First-principles data

[revPBE] Zr3HfSi4 (Pm, monoclinic): computed energy gap = 0.00 eV
[LDA] Al2SeS, nanosheet, +2% biaxial strain in its plane: computed energy gap = 1.87 eV
[HSE06@PBE] CdMgSSe (P3m1, trigonal), -2.4% biaxial strain in the (10-10) plane: computed energy gap = 2.19 eV
[HSE06@PBE] MoW2O9 (P-3m1, trigonal): computed energy gap = 1.91 eV
[LDA] GaAlB2N4 (Amm2, orthorhombic), -1% uniaxial strain along [001]: computed energy gap = 3.12 eV
[HSE06@PBE] wurtzite MgO: computed energy gap = 5.06 eV [experimental value: MgO (rocksalt, Fm-3m): band gap 7.77 eV (300 K)]
[HSE06+D3(BJ)] Mg2SiO4 (P-3m1), +3% biaxial strain in the (10-10) plane: computed energy gap = 6.22 eV [experimental value: unstrained Mg2SiO4 (forsterite, Pnma): band gap 8.4 eV (single crystal)]
[PBE] Ru2PbSrO6 (Amm2, orthorhombic), +0.8% biaxial strain in the (001) plane: computed energy gap = 0.00 eV
[HSE06@PBE] cubic InP (F-43m, cubic): computed energy gap = 1.25 eV [experimental value: band gap 1.3 eV (p-type)]
[PBEsol] Sr2NbTiO6 (P4/mmm), +2% uniaxial strain along [001]: computed energy gap = 0.00 eV
[B3LYP] Na2O (Fm-3m, cubic), -1.2% uniaxial strain along [111]: computed energy gap = 3.71 eV
[r²SCAN] Rb3Cl2I (P-6m2, hexagonal): computed energy gap = 4.11 eV